Simulation summary

We ran AM05 on rubidium potassium zinc germanide (RbKZnGe) [Amm2, no. 38] and found that its calculated bandgap energy is 0.34 eV.
When a neutral Y-on-Sc antisite (site 3 of 5) in Y3Sc5N8 [Pm] (32-atom cell, from the pure elements) is calculated with SevenNet-0 (machine-learned potential), the energy of formation is 0.58 eV.
We ran PBEsol on BaAg4Zn4 intermetallic [I4/m, no. 87] and found that its ΔEf is -0.10 eV per atom.
We ran HSE06 on ordered Mg0.5Zn0.5O(100) surface [P-4m2, no. 115] (14.6 Å thick film) and found that its conduction band minimum below the vacuum level is 3.08 eV.
When a Te atom occupying a Cl lattice site in Ba3SiCl2 [Immm, no. 71] (on 1 of 10 sublattice sites) is calculated with r2SCAN, the energy of substitution is 0.92 eV.
We ran HSE06+D3(BJ) on a Lu atom occupying a Sb lattice site in rhombohedral diantimony tritelluride [R-3m, no. 166] (on 1 of 14 sublattice sites) and found that its energy of substitution is -3.53 eV.
When the (110) surface of Rb3CoH6 [Fm-3m] (6.0 Å film) is calculated with HSE06, the surface energy σ is 0.30 J/m².
When MgCd4SeTe4(010) surface [Cm, no. 8] (4.5 Å thick film) is calculated with r2SCAN, the calculated bandgap energy is 2.53 eV.